Computed values

Within r2SCAN, hydrogen interstitial in a-Ga₂O₃ (simulation cell of 180 atoms, sample ID 8) (remark: a learned potential made the glass; the activation energy is too high, to judge by measurements) is found to have a macroscopic migration barrier, highest saddle on the easiest long-range path minus deepest-site energy, q = +1 of 1.30 eV.
a two-atom system of uncharged O and Cd in free space (lowest-energy state found, separate α and β spatial orbitals) was studied in scalar-relativistic r2SCAN, where its Nα − Nβ at R = 1.8 Å equals 0.00 and its Nα − Nβ at R = 2 Å equals 2.
Within optB88-vdW//rev-vdW-DF2, CH₃OH* dissociation to CH₂OH* + H* on Br/Mo(110) with 6.2 Br atoms/nm² (simulation cell of 1.12 nm² in the surface plane) (remark: the same calculation in rev-vdW-DF2 missed its lab check on clean surfaces' barriers) is found to have an ETS − EIS, with the adsorbed reactant as initial state of 1.12 eV, a reverse reaction barrier with respect to separately adsorbed products of 1.01 eV and a change in apparent activation energy relative to the clean surface, both measured from the gas phase of 0.32 eV.
A Cl atom (bonded to 2 Hf of the surface) of reacted TiCl4 (split into Cl3Ti (on Hf and O) and Cl (on Hf)) on clean m-HfO₂(001) (adsorption density 0.95 nm⁻²) was studied in r2SCAN+rVV10 (remark: the surface is metastable, as it has a lower form; other products may be lower), where its d_min(Cl_ads–Hf_surf) equals 2.53 Å, its d_max(Cl–Hf_surf) equals 2.66 Å and its z − z(top heavy atom of the adsorbate-free surface) equals 1.0 Å.
Within HSE06 (partly with r2SCAN force constants) + T-matrix and Boltzmann transport, substitutional Sc on the In site in zinc-blende InP (F4̄3m) (uncharged defects, concentration 1×10^20 cm^-3) (remark: the same calculation in r2SCAN missed its lab check) is found to have a lattice thermal conductivity at room temperature with defect scattering from the mass difference only of 43.1 W m⁻¹ K⁻¹ and a κ_lat at room temperature with the defect modeled as a pure force-constant perturbation of 38.9 W m⁻¹ K⁻¹.
the gas-phase reaction BH3(NHMe2) → BH3 + HNMe2 was studied in ωB97M-V//PBE0-D3(BJ) (remark: this method missed its lab check), where its bond-breaking enthalpy at 298 K equals 152.0 kJ/mol, its ΔG_rxn at 298 K and 1 bar equals 106 kJ/mol, its ΔG_rxn at 500 K and 1 bar equals 74 kJ/mol and its ΔG_rxn at 700 K and 1 bar equals 43 kJ/mol.
Within r2SCAN, an O atom (bonded to 2 In, 1 Ga and 1 Zn; 3.83 Å from the defect) at an O vacancy (charge +2; the missing O was bonded to 1 In, 1 Ga and 1 Zn; nearest metals In at 2.6 Å, Zn at 2.9 Å and Zn at 3.4 Å) in low-density amorphous InGaZnO₄ (5.24 g/cm³) (remark: not checked against measurements; a learned potential made the glass; includes a lasting rearrangement of the glass; without the cell's charged background, about 0.2 eV higher per unit of positive charge; with the core hole its sign may differ) is found to have a ΔEB(O 1s, initial state) with respect to the pristine-film O average of 0.34 eV and an initial-state O 1s core-level binding energy shift relative to the same atom in the defect-free structure of 0.13 eV.
ion-pair production in the gas phase (e + NbO(NH₂)₂ → Nb(NH₂)₂⁺ + O⁻ + e) was studied in B2GP-PLYP-D3(BJ)//ωB97X-D3(BJ) (remark: not checked against measurements), where its 0 K thermochemical limit for the reaction equals 12.92 eV.
An O atom (bonded to 2 In and 1 Ga; to 2 In, 1 Ga and 1 Zn without the defect; 2.23 Å from the defect) at an O vacancy holding two H (charge 0; as two H on metals; the missing O was bonded to 2 In, 1 Ga and 1 Zn; nearest metals Zn at 1.9 Å, In at 2.2 Å, Ga at 2.3 Å, In at 2.6 Å and Zn at 3.1 Å) in amorphous In-Ga-Zn oxide (In:Ga:Zn = 2:1:2) was studied in r2SCAN (remark: such values missed their lab check; a learned potential made the glass; includes a lasting rearrangement of the glass), where its NQCC C_Q for ¹⁷O equals 5.01 MHz and its quadrupolar asymmetry equals 0.21.
Within HSE06 on r2SCAN geometries, 4H-SiC (space group P6₃mc) in which Sb replaces 2.78% of the C atoms (1.3×10²¹ cm⁻³) (dopants: neutral and periodic, site: hexagonal, neighbors: 4 Si, lattice: undoped r2SCAN, site symmetry: 3m, SOC: off) (remark: not checked against measurements) is found to have a computed forbidden energy gap of the dopant-free host of 3.137 eV.
Within r2SCAN, Cr on Ga's site at the As core of the 30° Shockley partial in GaAs (F-43m) (Burgers vector 1/6⟨112⟩, line along ⟨110⟩, glide plane (111), core structure: glide set, with its core atoms paired along the line, one defect per 16.0 Å of line) (remark: this method missed its lab check in Si) is found to have an Eb to the dislocation (q = 0, Eb > 0 attractive) of 0.66 eV.
Within LAK on r2SCAN geometries, an O atom (bonded to 3 Ga; 2.89 Å from the defect) at an O vacancy holding one H (charge +1; as H on metal; the missing O was bonded to 2 Ga and 1 Zn; nearest metals Ga at 1.9 Å, Ga at 2.0 Å, Ga at 3.2 Å, Ga at 3.3 Å and Zn at 3.5 Å) in amorphous Ga-Zn oxide (Ga:Zn = 5:1) (remark: such values missed their lab check; a learned potential made the glass) is found to have a NQCC C_Q for ¹⁷O of 5.71 MHz.